Simulation summary

tetragonal TiPd2Sb (space group P4/mmm, #123), germanium on the antimony site, substitution level 1/8 | HISS | electronic density of states near the Fermi level (within about 0.4 eV) 0.402 states/eV per atom
monoclinic Rh4Sn3As (space group Pm, #6) | AM05 | electronic density of states near the Fermi level (within about 0.4 eV) 0.447 states/eV per atom
TiPt4Se8Te2 (space group P3m1) | DFT-r2SCAN | electronic density of states near the Fermi level (within about 0.4 eV) 0.301 states/eV per atom | spin polarization near the Fermi level 8.81 % | max. atomic spin moment ms 0.110 Bohr magnetons
tetragonal YbCoIn5 (space group P4/mmm, #123), neutral indium-site vacancy (11-fold site), supercell of 28 atoms | DFT-HSE06 (remark: doubtful) | electronic density of states near the Fermi level (within about 0.4 eV) 0.405 states/eV per atom
V12AuGa3 (space group Pmmm), neutral Au-on-Ga antisite (site 1 of 2), 32-atom cell | DFT-r2SCAN | electronic density of states near the Fermi level (within about 0.4 eV) 1.234 states/eV per atom
hexagonal LaRu (space group P63/mmc, #194) | DFT-PBEsol (remark: doubtful) | electronic density of states near the Fermi level (within about 0.4 eV) 0.609 states/eV per atom
tetragonal MgSn3 (space group I4/mmm, #139), bismuth on the tin site (site 2 of 2), substitution level 1/24 | DFT (LDA) | electronic density of states near the Fermi level (within about 0.4 eV) 0.482 states/eV per atom
orthorhombic In3Sn5 (space group Pmmm, #47) | BEEF-vdW | electronic density of states near the Fermi level (within about 0.4 eV) 0.508 states/eV per atom
tetragonal EuZn2Sn2 (space group P4/nmm, #129) | DFT-r2SCAN | electronic density of states near the Fermi level (within about 0.4 eV) 0.660 states/eV per atom | spin polarization near the Fermi level 68.85 % | max. atomic spin moment ms 6.954 Bohr magnetons
cubic TiTaMoRu (space group F-43m, #216), tungsten on the molybdenum site, substitution level 1/8 | DFT-HSE06 | electronic density of states near the Fermi level (within about 0.4 eV) 0.592 states/eV per atom
tetragonal Y4AgZn (space group P4/mmm, #123) | DFT-HSE06 | electronic density of states near the Fermi level (within about 0.4 eV) 0.862 states/eV per atom
tetragonal PdNi2Sn (space group P4/mmm, #123), cadmium on the palladium site, substitution level 1/8 | HISS (remark: doubtful: the average over energy may be far from the value at the Fermi level itself, and can even change the other way) | electronic density of states near the Fermi level (within about 0.4 eV) 0.238 states/eV per atom
tetragonal Cu3Zn (space group I4/mmm, #139), nickel on the copper site (site 2 of 2), substitution level 1/24 | DFT-HSE06 | electronic density of states near the Fermi level (within about 0.4 eV) 0.229 states/eV per atom
monoclinic Ca4FeMnNiC5 (space group Cm, #8) | DFT-r2SCAN | electronic density of states near the Fermi level (within about 0.4 eV) 0.394 states/eV per atom | spin polarization near the Fermi level -57.59 % | max. atomic spin moment ms 3.013 Bohr magnetons
ferrite (Fe), beryllium substitutional, substitution level 1/32 | DFT-PBEsol | electronic density of states near the Fermi level (within about 0.4 eV) 0.936 states/eV per atom | spin polarization near the Fermi level 30.55 % | net spin magnetization integrated over the cell 65.96 Bohr magnetons | max. atomic spin moment ms 2.232 Bohr magnetons
rhombohedral BaNiCu2 (space group R3m, #160), neutral copper-site vacancy (site 2 of 2), supercell of 32 atoms | DFT-r2SCAN | electronic density of states near the Fermi level (within about 0.4 eV) 0.575 states/eV per atom
triclinic Ti8Ta2C5 (space group P-1, #2) | DFT-PBEsol | electronic density of states near the Fermi level (within about 0.4 eV) 0.634 states/eV per atom
trigonal Mo5Cr3N8 (space group P3m1, #156), sulfur on the nitrogen site (site 7 of 8), doped with 4.17% sulfur | MS-B86bl | electronic density of states near the Fermi level (within about 0.4 eV) 0.529 states/eV per atom
trigonal Ta5W2CN6 (space group P3m1, #156), oxygen on the nitrogen site (site 3 of 6), doped with 16.7% oxygen | WC | electronic density of states near the Fermi level (within about 0.4 eV) 0.324 states/eV per atom
orthorhombic Sr2Pd (space group Pnma, #62) | DFT (LDA) | electronic density of states near the Fermi level (within about 0.4 eV) 0.516 states/eV per atom
HfNb7C6Si2 (space group P3m1) | DFT (LDA) | electronic density of states near the Fermi level (within about 0.4 eV) 0.404 states/eV per atom
orthorhombic PtCuAl6 (space group Pmmm, #47), neutral copper-site vacancy, supercell of 32 atoms | DFT (LDA) | electronic density of states near the Fermi level (within about 0.4 eV) 0.390 states/eV per atom
orthorhombic La3Ir4P4 (space group Immm, #71), gold on the iridium site (4-fold site), substitution level 1/12 | DFT-HSE06 | electronic density of states near the Fermi level (within about 0.4 eV) 0.279 states/eV per atom
Ti8AlS9 (space group R3m), close pair | r2SCAN+D3(BJ) | electronic density of states near the Fermi level (within about 0.4 eV) 0.334 states/eV per atom | defect pairing energy (negative when pairing is favourable) 0.001 eV